Simulation summary

[DFT-PBEsol] Al2PtSiSr (100) (I4mm), 12.6 Å slab: specific surface energy = 1.22 J/m2
[MS-B86bl] Sc3CoCu2 (P4/mmm), (101) surface, 9.0 Å film (remark: doubtful: it includes the strain energy of another functional's geometry): specific surface energy = 1.77 J/m2
[DFT-PBEsol] wurtzite lithium bromide (10-10), 3.6 Å slab: specific surface energy = 0.15 J/m2
[DFT-PBEsol] Cd3SSe2 (010) (Cc), 12.7 Å slab: specific surface energy = 0.38 J/m2
[DFT (LDA)] MoInO4 (P21/c), (001) surface, 7.3 Å film (remark: doubtful: it includes the strain energy of another functional's geometry): specific surface energy = 0.67 J/m2
[EAM (force field)] CoNi3 (R-3m), (11-20) surface, 3.7 Å film: specific surface energy = 2.15 J/m2
[r²SCAN+D4] FrCuO2 (Cmcm), (100) surface, 8.2 Å film: specific surface energy = 0.29 J/m2
[hybrid DFT (HSE06)] MgTe2Zn (001) (Pnma), 11.5 Å slab: specific surface energy = 0.31 J/m2
[hybrid DFT (HSE06)] CuSn2 (100) (Pnma), 5.3 Å slab (remark: doubtful: it includes the strain energy of another functional's geometry): specific surface energy = 0.52 J/m2
[hybrid DFT (HSE06)] MoO6Ta2 (001) (P4_2/mnm), 4.3 Å slab: specific surface energy = 2.28 J/m2
[BLYP] beta-platinum dioxide (110), 15.9 Å slab (remark: doubtful: it includes the strain energy of another functional's geometry): specific surface energy = 0.97 J/m2
[hybrid DFT (HSE06)] ClFr2H (11-20) (R-3m), 14.2 Å slab: specific surface energy = 0.17 J/m2
[WC] MoSbTi2 (110) (P4/mmm), 12.0 Å slab (remark: doubtful: it includes the strain energy of another functional's geometry): specific surface energy = 1.41 J/m2
[BEEF-vdW] Hf2In3Mg (100) (Cmmm), 6.2 Å slab (remark: doubtful: it includes the strain energy of another functional's geometry): specific surface energy = 1.36 J/m2
[DFT (r2SCAN)] Ca4S5Sr (100) (C2/m), 5.8 Å slab: specific surface energy = 1.39 J/m2
[r²SCAN+D3(BJ)-ATM] Mg3Sc3Y (0001) (P6_3/m), 13.1 Å slab: specific surface energy = 1.19 J/m2